The As_{O} defect in sinoite (N2OSi2) was studied in r2SCAN with HSE06 band edges (remark: the host's gap may be too narrow; this method missed its lab check), where its (+/0) thermodynamic transition level above the valence band edge equals 1.43 eV, its (+/0) thermodynamic transition level below the conduction band edge equals 5.19 eV, its (0/−) thermodynamic transition level above the valence band edge equals 3.25 eV and its (0/−) thermodynamic transition level below the conduction band edge equals 3.37 eV.